Computed values

We ran HSE06 hybrid DFT on Na2CuSbS4 (space group I-42m) and found that its calculated energy band gap is 2.0 eV.